{"compound": "KLiBe2F6", "space_group": "No. 15", "method": "HSE06", "calculated band gap [eV]": 10.09}